Simulation summary

B6LuRu2 (Immm) by PBE => energy of formation -0.37 eV per atom
C4HfTi3 (Cmmm) by r2SCAN => energy of formation -0.96 eV per atom